Q: What does PET-MAD-S 1.6 (machine-learned potential) give for HfMo$_{2}$Ga$_{2}$ (space group P4/mbm)?
A: The lowest ω$_{opt}$(Γ) (< 0 if imaginary) is 75.09 1/cm.

Q: What does PET-OMat-S+D3(BJ) (machine-learned potential) give for In3GaTeSe3 (space group Pm)?
A: The lowest ω$_{opt}$(Γ) (< 0 if imaginary) is 39.34 1/cm.

Q: What does PBEsol give for Au8Sb (space group I4/mmm)?
A: The lowest ω$_{opt}$(Γ) (< 0 if imaginary) is 44.01 1/cm.

Q: What does rVV10 give for FeGeOSe (space group Pca2$_{1}$) (remark: not the ground state)?
A: The lowest ω$_{opt}$(Γ) (< 0 if imaginary) is -67.25 1/cm.

Task: estimate the rigid-ion Morse (force field) result for BaSr$_{4}$O$_{5}$ (space group C2/m).
Answer: lowest ω$_{opt}$(Γ) (< 0 if imaginary) 78.79 1/cm

Q: What does MACE-MPA-0 (machine-learned potential) give for Ag$_{5}$Al$_{2}$ (space group R-3m)?
A: The lowest ω$_{opt}$(Γ) (< 0 if imaginary) is 33.19 1/cm.

Task: estimate the PET-OMat-S+D3(BJ) (machine-learned potential) result for BeCdSn$_{2}$As$_{4}$ (space group I-4).
Answer: lowest ω$_{opt}$(Γ) (< 0 if imaginary) 50.95 1/cm

Task: estimate the PET-MAD-S 1.6 (machine-learned potential) result for SrCaSn$_{6}$ (space group R-3m).
Answer: lowest ω$_{opt}$(Γ) (< 0 if imaginary) 38.10 1/cm